{"formula": "clean Si(100)-p(2×2) with buckled dimers", "case": "N atom (bonded to 2 C and Si, and to Si of the surface) of intact adsorbed SiH3(NEt2), adsorbate coverage of 0.85 per nm²", "xc": "r²SCAN ΔSCF on r²SCAN+rVV10 geometries", "remark": "not checked against measurements; at best metastable, as a reacted form is lower", "core-level N 1s binding-energy shift (relative to N bonded to 2 C and Si in gaseous SiH3(NEt2)) [eV]": 0.95, "initial-state part of the N 1s shift (relative to N bonded to 2 C and Si in gaseous SiH3(NEt2)) [eV]": 3.24, "final-state (screening) part of the N 1s shift (relative to N bonded to 2 C and Si in gaseous SiH3(NEt2)) [eV]": -2.29}
{"formula": "AlN (aluminium nitride)", "case": "Hg-for-Al substitution (HgAl), charge -1, atom: N with 3 Al at 1.83 to 1.84 Å and 1 Hg at 2.22 Å, 2.2 Å from the defect", "xc": "PBEsol ΔSCF on r²SCAN geometries", "remark": "such values missed their lab check", "N 1s binding energy shift with respect to the pristine bulk [eV]": -1.09}
{"formula": "GaN (gallium mononitride)", "case": "Li-for-Ga substitution (LiGa), charge -2, atom: N with 3 Ga at 1.88 to 1.89 Å and 1 Li at 2.03 Å, 2.0 Å from the defect", "xc": "PBEsol ΔSCF on r²SCAN geometries", "remark": "such values missed their lab check", "N 1s binding energy shift with respect to the pristine bulk [eV]": -1.72}
{"formula": "amorphous Si3N4 with 4.3 NH2 and 4.3 NH per nm²", "case": "N atom (bonded to 2 C and Zr; one of 2 alike) of intact adsorbed ZrCp(NMe2)3, coverage 0.86 per nm²", "xc": "r²SCAN ΔSCF on r²SCAN+rVV10 geometries", "remark": "not checked against measurements; one small patch, and a learned potential made the glass; the surface is metastable, as it has a lower form; partly dissociated, with a bond stretched by over 18%; a bond of the surface opens", "N 1s core-level shift relative to N bonded to 2 C and Zr in gas-phase ZrCp(NMe2)3 [eV]": -0.53, "initial-state part of the N 1s shift (relative to N bonded to 2 C and Zr in gaseous ZrCp(NMe2)3) [eV]": 0.40, "final-state (screening) part of the N 1s shift (relative to N bonded to 2 C and Zr in gaseous ZrCp(NMe2)3) [eV]": -0.93}
{"formula": "a-HfO2 with OH coverage of 6.7 nm⁻²", "case": "N atom (in C6H18HfN3; bonded to 2 C and Hf; accepting an H bond from O; one of 2 alike) of the adsorbed product of the step O-H* + Hf(NMe2)4 → O-Hf(NMe2)3* + HNMe2, adsorbate coverage of 0.84 per nm²", "xc": "HSE06 ΔSCF on r²SCAN+rVV10 geometries", "remark": "not checked against measurements; one small patch, and a learned potential made the glass; the product may have lower forms", "N 1s binding energy minus that of N bonded to 2 C and one Hf in Hf(NMe2)4 gas [eV]": -0.88}
{"formula": "bare Cu(111) surface", "case": "N atom (bonded to 2 H and C, and to Cu of the surface; one of 2 alike) of intact adsorbed ethylenediamine, adsorbate coverage of 1.14 per nm²", "xc": "r²SCAN ΔSCF on r²SCAN+rVV10 geometries", "remark": "not checked against measurements", "core-level N 1s binding-energy shift (relative to N bonded to 2 H and C in gaseous ethylenediamine, 1.47 Å from its heavy neighbour, after adding the adsorbate-free surface's work function) [eV]": -0.17, "initial-state part of the N 1s shift (relative to N bonded to 2 H and C in gaseous ethylenediamine, 1.47 Å from its heavy neighbour, after adding the adsorbate-free surface's work function) [eV]": 2.84, "final-state (screening) part of the N 1s shift (relative to N bonded to 2 H and C in gaseous ethylenediamine, 1.47 Å from its heavy neighbour, after adding the adsorbate-free surface's work function) [eV]": -3.01}
{"formula": "Si3N4 on the polar faces of Al0.25Ga0.75N", "case": "N atom (bonded to 1 Si at 1.75 Å and 3 Ga at 1.93 to 2.02 Å; 0.8 Å into the Al0.25Ga0.75N from the interface at the N face (000-1) of Al0.25Ga0.75N) in a stack", "xc": "PBEsol ΔSCF on HSE06 geometries", "remark": "atoms' shifts narrowly missed their lab check; one small model of the interface", "N 1s binding energy shift relative to the average inside the Al0.25Ga0.75N layer [eV]": 0.59, "initial-state (IS) term of the N 1s core-level shift (CLS) with the mean line inside the Al0.25Ga0.75N set to zero [eV]": 0.52, "screening contribution to the N 1s binding energy shift relative to the average in the Al0.25Ga0.75N interior [eV]": 0.07}
{"formula": "a-SiO2 with OH coverage of 4.1 nm⁻²", "case": "N atom (in a molecule with no bond to the surface; bonded to 2 C and Sn; one of 3 alike) of intact adsorbed Sn(NMe2)4, adsorbate coverage of 0.69 per nm²", "xc": "HSE06 ΔSCF on r²SCAN+rVV10 geometries", "remark": "not checked against measurements; one small patch, and a learned potential made the glass; the surface is metastable, as it has a lower form; at best metastable, as a reacted form is lower", "ΔBE(N 1s) relative to N bound to 2 C and Sn in TDMASn vapor [eV]": 0.70}
{"formula": "Ru(0001), with a quarter layer of O in hcp hollows (2×2)", "case": "N atom (bonded to 2 C and Si) of intact adsorbed SiH3(NiPr2), coverage 0.99 per nm²", "xc": "r²SCAN ΔSCF on r²SCAN+rVV10 geometries", "remark": "not checked against measurements; at best metastable, as a reacted form is lower; the hole is probably overscreened in this small cell", "chemical shift of the nitrogen 1s binding energy relative to nitrogen bound to 2 C and Si in SiH3(NiPr2) vapour, after adding the work function that the surface has before adsorption [eV]": -0.41, "final-state (screening) part of the N 1s shift (relative to N bonded to 2 C and Si in gaseous SiH3(NiPr2), after adding the adsorbate-free surface's work function) [eV]": -1.81}
{"formula": "Mo(110), with half a layer of O in threefold hollows (2×1)", "case": "N atom (in C2H6N; bonded to 2 C, and to 2 Mo of the surface) of the adsorbed product of the step SiMe3(NMe2) → SiMe3* + NMe2*, coverage 0.89 per nm²", "xc": "r²SCAN ΔSCF on r²SCAN+rVV10 geometries", "remark": "not checked against measurements; the product may have lower forms", "N 1s binding energy plus the adsorbate-free surface's work function, minus the 1s binding energy of N bonded to 2 C and one Si in gas-phase Me3SiNMe2 [eV]": -0.44, "N 1s core-electron binding-energy shift excluding final-state screening, relative to N coordinated by 2 C and Si in gas-phase SiMe₃(NMe₂), once the work function of the surface without adsorbates is added [eV]": 2.55, "final-state contribution to the N 1s core-level shift relative to N bonded to 2 C and Si in gas-phase SiMe3(NMe2) (work function of the adsorbate-free surface added) [eV]": -2.99}
{"formula": "bare Rh(111) surface", "case": "N atom (bonded to 3 Rh of the surface) of reacted NF3 (split into N (on Rh) and 3 × F (on Rh)), adsorbate coverage of 1.01 per nm²", "xc": "PBEsol ΔSCF on r²SCAN+rVV10 geometries", "remark": "not checked against measurements; other products may be lower", "ΔEB(N 1s) relative to N bound to 3 F in NF3(g), with the adsorbate-free work function φ added to the Fermi-referenced EB [eV]": -11.20}
{"formula": "nitrided 4H-SiC(11-20)/SiO2 stack", "case": "N atom (bonded to 3 Si at 1.73 to 1.89 Å; 1.9 Å from the defect's centre; 0.9 Å into the 4H-SiC from the interface) at a Si dangling bond (backed by two C and one N) (charge -1; 0.4 Å into the 4H-SiC from the interface) in a stack", "xc": "HSE06 ΔSCF", "remark": "atoms' shifts narrowly missed their lab check; one small model of the interface", "N 1s chemical shift relative to the same atom in the absence of the defect [eV]": -1.22}
{"formula": "2H-moly disulfide", "sg": "No. 194", "case": "N–vacancy defect pair (NS–VS), 2H polytype, at the measured lattice, charge +1, atom: N with 3 Mo at 1.93 Å, part of the defect", "xc": "HSE06 ΔSCF on r²SCAN geometries", "remark": "such values missed their lab check", "N 1s core-level binding energy shift relative to substitutional N on the S site in charge state -1 [eV]": 2.34}
{"formula": "4H-carborundum", "case": "F–N defect pair (FC–NC), 4H polytype, charge 0, on the C site with 4 Si at 1.89 Å and the C site with 4 Si at 1.88 to 1.90 Å, atom: N with 3 Si at 1.74 to 1.80 Å and 1 F at 2.25 Å, part of the defect", "xc": "HSE06 ΔSCF on r²SCAN geometries", "remark": "such values missed their lab check", "N 1s core-level binding energy shift relative to substitutional N on the C site in charge state +1 [eV]": -2.30}
{"formula": "h-boron nitride", "case": "C-for-B substitution (CB), at the measured lattice, charge +1, atom: N with 1 C at 1.37 Å and 2 B at 1.49 Å, 1.4 Å from the defect", "xc": "r²SCAN ΔSCF", "remark": "such values missed their lab check", "N 1s binding energy shift with respect to the pristine bulk [eV]": 2.63, "initial-state component of the nitrogen 1s XPS chemical shift, referenced to the defect-free host [eV]": 2.78, "final-state contribution to the N 1s core-level shift relative to the perfect crystal [eV]": -0.15}
{"formula": "Ir(111) with a quarter monolayer of O adsorbed at fcc hollows in a (2×2) pattern", "case": "N atom (bonded to 2 C and Sn, and to Ir of the surface; one of 2 alike) of intact adsorbed Sn(NMe2)4, adsorbate coverage of 0.98 per nm²", "xc": "RPBE ΔSCF on r²SCAN+rVV10 geometries", "remark": "not checked against measurements; partly dissociated, with a bond stretched by over 18%", "N 1s BE shift vs. N bonded to 2 C and Sn in Sn(NMe2)4(g) (WF of adsorbate-free surface added) [eV]": -0.20}
{"formula": "bare monoclinic ZrO2(-111)", "case": "N atom (bonded to H and 2 Si, and to Zr of the surface; donating an H bond to O) of intact adsorbed SiMe3(NHSiMe3), coverage 0.75 per nm²", "xc": "r²SCAN ΔSCF on r²SCAN+rVV10 geometries", "remark": "not checked against measurements; at best metastable, as a reacted form is lower", "core-level N 1s binding-energy shift (relative to N bonded to H and 2 Si in gaseous SiMe3(NHSiMe3)) [eV]": 0.17, "initial-state part of the N 1s shift (relative to N bonded to H and 2 Si in gaseous SiMe3(NHSiMe3)) [eV]": 1.52, "final-state (screening) part of the N 1s shift (relative to N bonded to H and 2 Si in gaseous SiMe3(NHSiMe3)) [eV]": -1.35}
{"formula": "hydrogen-passivated Si0.5Ge0.5(100)-2×1 surface (one H on each dimer atom)", "case": "N atom (in C5H9N2, which has no bond to the surface; bonded to 3 C; one of 2 alike) of reacted 1,3-dimethylimidazol-2-ylidene (turned into C5H9N2 (with H from the slab, with no bond to the surface)), adsorbate coverage of 0.82 per nm²", "xc": "PBEsol ΔSCF on r²SCAN+rVV10 geometries", "remark": "not checked against measurements; one random arrangement of the alloy; other products may be lower; a charge-transfer final state, so the main line may lie higher", "core-level N 1s binding-energy shift (relative to N bonded to 3 C in gaseous IMe) [eV]": -0.96}
{"formula": "clean C54-TiSi2(001)", "case": "N atom (in C4H10N; bonded to 2 C, and to Si and Ti of the surface) of reacted Ta(NtBu)(NEt2)3 (split into C12H29N3Ta (on Si and Ti) and C4H10N (on Si and Ti)), adsorbate coverage of 0.64 per nm²", "xc": "RPBE ΔSCF on r²SCAN+rVV10 geometries", "remark": "not checked against measurements; the thin slab distorts; the surface is metastable, as it has a lower form; other products may be lower", "core-level N 1s binding-energy shift (relative to N bonded to 2 C and Ta in gaseous Ta(NtBu)(NEt2)3, after adding the adsorbate-free surface's work function) [eV]": -0.55}
{"formula": "clean NiAl(110) slab", "case": "N atom (bonded to 2 C and Si, and to Al of the surface) of intact adsorbed SiH3(NMe2), adsorbate coverage of 1.08 per nm²", "xc": "PBEsol ΔSCF on r²SCAN+rVV10 geometries", "remark": "not checked against measurements", "core-level N 1s binding-energy shift (relative to N bonded to 2 C and Si in gaseous SiH3(NMe2), after adding the adsorbate-free surface's work function) [eV]": -0.28}
{"formula": "sinoite (disilicon dinitride oxide)", "case": "O–vacancy defect pair (ON–VSi), charge -3, atom: N with 2 Si at 1.61 to 1.62 Å, 1.9 Å from the defect", "xc": "r²SCAN ΔSCF", "remark": "such values missed their lab check", "N 1s binding energy shift with respect to the pristine bulk [eV]": -4.40, "initial-state component of the nitrogen 1s XPS chemical shift, referenced to the defect-free host [eV]": -4.22, "final-state contribution to the N 1s core-level shift relative to the perfect crystal [eV]": -0.18}
{"formula": "bare amorphous InGaZnO4", "case": "N atom (bonded to 2 C and Ti; one of 2 alike) of intact adsorbed Ti(NMe2)4, coverage 0.86 per nm²", "xc": "r²SCAN ΔSCF on r²SCAN+rVV10 geometries", "remark": "not checked against measurements; one small patch, and a learned potential made the glass; at best metastable, as a reacted form is lower", "N 1s XPS chemical shift vs. N bonded to 2 C and Ti in gas-phase Ti[N(CH3)2]4 [eV]": 0.61, "initial-state part of the N 1s shift (relative to N bonded to 2 C and Ti in gaseous Ti(NMe2)4) [eV]": 1.65, "final-state (screening) part of the N 1s shift (relative to N bonded to 2 C and Ti in gaseous Ti(NMe2)4) [eV]": -1.04}
{"formula": "(111) face of TiN with a full O adlayer, one-third H-capped, occupying the positions of the missing next N layer", "case": "N atom (in C6H20N3Sn, which has no bond to the surface; bonded to H, 2 C and Sn; donating an H bond to O; one of 2 alike) of reacted Sn(NMe2)4 (split into C6H20N3Sn (with H2 from the slab, with no bond to the surface) and C2H7N (with H from the slab, with no bond to the surface)), adsorbate coverage of 1.08 per nm²", "xc": "RPBE ΔSCF on r²SCAN+rVV10 geometries", "remark": "not checked against measurements; an idealized termination; other products may be lower; the hole is probably overscreened in this small cell", "N 1s BE shift vs. N bonded to 2 C and Sn in Sn(NMe2)4(g) (WF of adsorbate-free surface added) [eV]": 0.47}
{"formula": "β-Ga2O3", "sg": "C2/m", "case": "N on O's site next to interstitial Ga, charge +2, on the Ga site with 4 O at 1.84 to 1.87 Å and the O site with 3 Ga at 1.84 to 1.94 Å, atom: N with 4 Ga at 1.81 to 1.98 Å, part of the defect", "xc": "HSE06 ΔSCF on r²SCAN geometries", "remark": "such values missed their lab check", "N 1s core-level binding energy shift relative to substitutional N on the O site in charge state -1 [eV]": 2.12}